Simulation summary

Crystal & Symmetry & Case & Theory & Remark & Result \\
\hline
D024 ZrPt₃ & P6₃/mmc & Y_Zr (site 2 of 2), substitution level 1/8 & DFT (PBEsol) & - & substitution energy 0.11 eV \\
MoCr3Rh4 & I4/mmm & - & SevenNet-l3i5 (machine-learned potential) & not the ground state & arithmetic mean of the Voigt and Reuss shear moduli 88.85 GPa; VRH-averaged elastic modulus E 236.7 GPa; elastic stiffness constant C11 293.0 GPa; elastic stiffness constant C12 202.7 GPa; elastic stiffness constant C13 191.8 GPa; elastic stiffness constant C33 366.7 GPa \\
Zn₄Al₃ & P6₃/m & - & SevenNet-l3i5 (machine-learned potential) & - & formation energy from the elements 0.00 eV/atom \\
HfZrTaWSi₂ & Pmn2₁ & - & BLYP & - & density of states N(E) averaged over approximately EF ± 0.4 eV 0.304 states/eV per atom \\
ScTi₃ & - & (001) thin film, approximately 9 Å in thickness, {0001}-oriented in the parent hexagonal frame, lanthanum in place of the outermost scandium & DFT (r2SCAN) & - & electron work function 3.26 eV \\
Co₂Pt₃Mn₄ & C2/m & - & MACE-MPA-0 (machine-learned potential) & - & volume per atom 13.8 A^3/atom \\
Pd₂SeS₃ & P2₁ & - & MS-PBEl & - & density of states N(E) averaged over approximately EF ± 0.4 eV 0.170 states/eV per atom \\
Ca₃CuIn₃Si₂ & P31m & neutral V_Si, supercell size: 27 atoms & DFT (r2SCAN) & - & density of states N(E) averaged over approximately EF ± 0.4 eV 0.266 states/eV per atom \\
Cr₃Fe₃GeAs₂ & P6̄2m & (101̄0) surface plane, t_film = 15.3 Å & DFT (PBEsol) & - & computed bandgap energy 0.00 eV \\
Bi₃SbSe₈ & P1 & - & MS-PBEl & doubtful: it includes the strain energy of another functional's geometry & formation energy from the elements -0.19 eV/atom \\
Zr₃Ru₂NiGa₃ & P6̄2m & (101̄0) surface plane, t_film = 12.3 Å & DFT (PBEsol) & - & surface formation energy 2.21 J m-2 \\
Mg3Zn4Se7 & R3m & Bi substituting for Se (site 7 of 7), 1 in 21 & DFT (PBEsol) & - & substitution energy 3.74 eV \\